- NiPt6Cu (C2/m): r2SCAN heat of formation -0.08 eV per atom
- La2NiSn (Pnma): r2SCAN lanthanum 5d density of states at the Fermi energy per eV per lanthanum atom 0.55, lanthanum 4f density of states at the Fermi energy per eV per lanthanum atom 0.057, nickel 3d density of states at the Fermi energy per eV per nickel atom 0.24, tin 5s density of states at the Fermi energy per eV per tin atom 0.011, tin 5p density of states at the Fermi energy per eV per tin atom 0.24
- MnO3Rb2 (Cmcm): r2SCAN+U magnetization M 0.00 μB per atom
- Ag3Se4Ti (P-43m): r2SCAN+rVV10 ω_p 2.04 eV, root-mean-square Fermi velocity 2.81 ×10⁵ m/s, electrical resistivity times electron MFP 34.1 ×10⁻¹⁶ Ω m²
- Bi2SeS2 (R-3m): r2SCAN+rVV10 ⟨q_Bader⟩(Bi) 1.26 e, ⟨q_Bader⟩(Se) -0.91 e, ⟨q_Bader⟩(S) -0.80 e
- Cl6I2Mn3Na2 (R-3m): r2SCAN+U+rVV10 E(VB) − E(VB−1) in the spin channel of the valence-band maximum 0.00 eV
- silver antimony sulfide (Fdd2): r2SCAN DOS effective mass m_d* of the conduction band 1.8 m₀, effective density of states for electrons at T = 300 K 5.9e+19 cm⁻³, energy separation between the two lowest conduction bands 0.00 eV, effective hole mass 0.25 m₀, density-of-states mass m_d* for holes 0.37 m₀, effective density of states at the valence band edge at 300 K 5.7e+18 cm⁻³
- CoFe6Rh (Cmmm): r2SCAN optical dielectric constant (real part, 633 nm) -0.08, optical dielectric constant (imaginary part, 633 nm) 22